crystal; symmetry; case; method; remark; result
Cr3FeCo4; I4/mmm, No. 139; (001)-plane biaxial strain: +3%, cell clamped out of plane; DFT-r2SCAN; doubtful; "density of states within about 0.4 eV of the Fermi level 0.945 states/eV per atom; largest spin moment on one atom 2.965 μB"
YAgSTe; R-3m, No. 166; in the YAuSTe lattice; rev-vdW-DF2; -; mean electron effective mass 0.71 m_e
LiMg2AlSe4; I-4, No. 82; -; HSE12+SOC; -; volume 24.6 Å³/atom
ordered Cs0.5Rb0.5HCl2; I422, No. 97; under 1 GPa; DFT (LDA); doubtful; hole mass (harmonic mean over directions) 1.307 m_e
ordered Zr0.5Ti0.5S2; P2/m, No. 10; (100)-plane biaxial strain: +3%, cell clamped out of plane; optB88-vdW; -; "energy relative to the unstrained cell 19.29 meV/atom; mean in-plane stress, positive in tension 4.532 GPa"
Nb2Pb; I4/mmm, No. 139; -; DFT-PBEsol; without LO-TO splitting; highest zone-center phonon frequency 205 cm-1
TiMo2S8; P-3m1, No. 164; -; r2SCAN+D3(BJ); -; hole mass (harmonic mean over directions) 0.678 m_e
YNbO4; I41/amd; -; mBJ; -; mean electron effective mass 1.25 m_e
CrFe2Ni5; I4/mmm, No. 139; -3% equibiaxial strain in (001); DFT-r2SCAN; doubtful: it relaxed to a cell whose proportions differ from the given one's by over 8%; "density of states within about 0.2 eV of the Fermi level 0.876 states/eV per atom; spin polarisation near the Fermi level -11.58 %; largest spin moment on one atom 3.029 μB; energy relative to the unstrained cell 8.541 meV/atom; mean in-plane stress, positive in tension -2.276 GPa"
Cd4HgZnTe6; P3m1; +1% uniaxial strain along [0001]; DFT-PBEsol; -; "energy relative to the unstrained cell 0.555 meV/atom; uniaxial stress, positive in tension 0.601 GPa"
silicon monotelluride; Cmc21, No. 36; uniaxially strained by +1.5% along [001], zero transverse strain; r2SCAN+rVV10; -; "mean distance to the nearest neighbour 2.463 Å; shortest distance from Te to its first shell of neighbours 2.541 Å; longest distance from Te to its first shell of neighbours 2.541 Å"
Co2AgCu2; I4mm; -; SCAN+rVV10; -; theoretical band gap 0.00 eV
MgZr8; P6/mmm; -; MACE-MPA-0 (machine-learned potential); without LO-TO splitting; highest zone-center phonon frequency 201 cm-1
C20H20AsF6O4S12; P-1, No. 2; under 2 GPa; PBEsol+D3; -; density of states within about 0.4 eV of the Fermi level 0.069 states/eV per atom
InAl3As3P; Amm2; +3% shear strain between [100] and [001]; GFN1-xTB (tight binding); doubtful: the cells may differ in a second way, such as a distortion that only some of them made, so their differences needn't come from the stated change; "energy relative to the unstrained cell -5.366 meV/atom; shear stress 0.169 GPa"
SnTiSe4; P-42c, No. 112; -; DFT-PBEsol; -; density of states within about 0.4 eV of the Fermi level 0.262 states/eV per atom